DFT results

crystal  space group  case  functional  remark  dislocation binding energy of the defect with charge -1, positive if attractive [eV]
silicon carbide  F-43m, #216  Al on Si's site at the C core of the 90° Shockley partial, Burgers vector 1/6⟨112⟩, line along ⟨110⟩, glide plane (111), core structure: glide set, with the double-period reconstruction, one defect per 12.3 Å of line  r2SCAN meta-GGA  this method missed its lab check in Si  0.51